Simulation summary

GeSi3C3Sn (space group P3m1)
functional: DFT (LDA)
elastic stiffness constant C33: 330.1 GPa
elastic stiffness constant C44: 53.35 GPa

In5P4As (space group R3m)
functional: MACE-MPA-0 (machine-learned potential)
average volume per atom: 27.3 Å³ per atom